Calculated properties

When Mg substituting for Hf in a Mo(110)/monoclinic HfO$_2$(010)/Mo(110) stack (2.8 Å from the electrode's outer plane at interface 1, at a site bonded to 1 Mo + 5 O, 9.4×10¹³ per cm²) is calculated with DFT (PBEsol) (remark: one site in one model; includes another atom's leaving its site; another form of the defect shifts it differently; only its sign was checked against measurements), the change in n-type Schottky barrier height, ΔSBH_n (positive with rising EWF) is 0.02 eV.

We ran LAK on Si_Zr in an amorphous-ZrO$_2$ stack between TiN(001) electrodes carrying 5.2×10¹⁴ additional O per cm² (2.5 Å from the electrode's outer plane at interface 1, at a site bonded to 1 N + 6 O, 8.6×10¹³ per cm²) (remark: one site in one model; includes a wider rearrangement of the stack; only its sign was checked against measurements) and found that its change in n-type Schottky barrier height, ΔSBH_n (positive with rising EWF) is -0.01 eV.